DFT results

Task: estimate the LAK on r²SCAN geometries result for an O atom (bonded to 1 In, 1 Ga and 1 Zn; 3.26 Å from the defect) at an O vacancy (charge 0; the missing O was bonded to 3 In and 1 Ga; nearest metals In at 1.7 Å, In at 2.2 Å, Ga at 2.2 Å, In at 2.3 Å and Ga at 3.5 Å) in InGaZnO4 in the amorphous phase (remark: such values missed their lab check; a learned potential made the glass; it may ionize in a larger cell).
Answer: quadrupole coupling C_Q of ¹⁷O 4.59 MHz

Task: estimate the LAK on r²SCAN geometries result for an O atom (bonded to 2 In and 2 Zn at 1.90 to 2.21 Å) in a-In-Zn-O (cation ratio In:Zn = 1:1) (pristine structure from quench run 1) (remark: such values missed their lab check; a learned potential made the glass).
Answer: quadrupole coupling C_Q of ¹⁷O 2.54 MHz